Computed values

formula & space group & case & observed & method & result \\
\hline
SrMnBr$_4$ & P2/m & - & - & r²SCAN+U+rVV10 & density 4.06 g/cm³; energy above competing phases 71 meV/atom \\
AgSbI$_4$ & C2/c & - & - & r²SCAN+rVV10 & change of the mean refractive index with pressure 130.33 10⁻³ per GPa; largest stress-optic coefficient 66.87 per TPa; largest acousto-optic figure of merit for longitudinal sound 603.34 10⁻¹⁵ s³/kg; largest Brillouin figure n⁷p²/ρv 7910 10⁻⁹ m² s/kg \\
Ac$_3$AlC & Pm$\bar{3}$m & - & - & r2SCAN meta-GGA & volume 32.4 Å³ per atom \\
Li2Hg2Al & R-3m & - & - & r2SCAN meta-GGA & width of the hyperbolic range of photon energy 0.00 eV; chroma C* 6; lightness L* 87; redness a* -1; yellowness b* 6; least plasma energy over polarisations 4.87 eV \\
HfZr3Sb2 & P-4m2 & - & - & DFT (PBEsol) & volume 21.8 Å³ per atom \\
Ti$_2$Mo$_3$S$_{10}$ & P3m1 & - & - & r2SCAN meta-GGA & magnetic moment 0.00 μB per atom \\
LiBa(CO3)F & P-6 & - & - & r²SCAN+rVV10 & volume 12.8 Å³ per atom \\
Rb$_2$BeSiO$_4$ & Cmc2$_1$ & - & - & HSE06 hybrid DFT & calculated least direct gap 6.16 eV \\
ZnInGeN$_3$ & P2$_1$ & - & - & r²SCAN, of the electrons alone, at long wavelengths & refractive index 2.520; birefringence 0.039 \\
ZnCN$_2$ & R3m & temperature: 300 & - & Boltzmann equation in r²SCAN & mean lattice thermal conductivity at 300 K by the Boltzmann equation in r2SCAN 10.35 W/(m K) \\
HoAs & Fm-3m & - & - & PBEsol, Reuss's bound at 300 K & Reuss bulk modulus at 300 K by PBEsol 83 GPa \\
PdTeSe & P3m1 & - & - & r²SCAN+rVV10, from the Fermi surface & mean plasma frequency 4.97 eV \\
calcium fluosilicate & #148 & - & CaSiF6 (tetragonal): density = 2.662 g/cm³ & r²SCAN+U & density 2.80 g/cm³ \\
BaPbSn$_2$O$_6$ & R3 & - & - & r2SCAN meta-GGA & electron effective mass 0.54 electron masses \\
AlGeTe & R$\bar{3}$m & - & - & r²SCAN+D4 & calculated band gap 0.91 eV \\
Na$_2$Be(N$_3$)N & Aea2 & - & - & r2SCAN meta-GGA & density 2.20 g/cm³; energy above competing phases 55 meV/atom; cohesive energy 3.93 eV/atom \\